monoclinic TaTiSi₄ [P2₁/m, monoclinic], ordering with P21/m symmetry, 67% of pairs unlike | vdW-DF-C09 (remark: doubtful: it includes the strain energy of another functional's geometry) | formation energy from the elements -0.49 eV/atom
AuInSeTe [P3m1] | SevenNet-l3i5 (machine-learned potential) | K_0 44 GPa
rhombohedral Sn₂CdMgO₆ [R3, rhombohedral] | SevenNet-l3i5+D3(BJ) (machine-learned potential) | Voigt–Reuss–Hill shear modulus 58.21 GPa | E_Hill 153.3 GPa | c11 261.9 GPa | c12 128.7 GPa | c13 82.09 GPa | c33 181.5 GPa
orthorhombic Ti₂ZrBa₃O₉ [Pmm2, orthorhombic] | SevenNet-0 (machine-learned potential) | V/N 14.2 Å³ per atom